ULi6Se6 (No. 166) / r2SCAN+rVV10 shifted to the HSE06 gap / refractive index at 589 nm (across c): 2.74 / refractive index at 589 nm (along c): 2.66